When the gas-phase ligand exchange WH2Cp2 + SiH3N(CH3)2 → WH(N(CH3)2)Cp2 + SiH4 is calculated with ωB97X-D3(BJ), the d(W-H) for the reacting bond of reactant 1 is 1.70 Å, the MBO of the reacting W–H bond in reactant 1 is 0.90, the q_Hirshfeld(W) in the first reactant is 0.17 e, the reacting Si-N bond distance in reactant 2 is 1.72 Å, the Mayer's bond order for the reacting silicon-nitrogen bond in the second-listed reactant is 1.11 and the Hirshfeld (stockholder) charge of silicon in the second reactant is 0.34 e.

When the vapor-phase conversion of WH₂(O)F₂ and BH₃ into WH₃(O)F and BH₂F by exchange of ligands is calculated with ωB97X-D3(BJ), the length of the newly formed W–H bond in the first product is 1.69 Å, the Mayer bond index for the W-H bond formed in the first product is 0.96, the Hirshfeld atomic charge of tungsten in product 1 is 0.67 e, the r_B–F (new bond in product 2) is 1.32 Å, the Mayer bond order of the new B-F bond in the second product is 1.21 and the net charge on B in the second product from Hirshfeld population analysis is 0.26 e.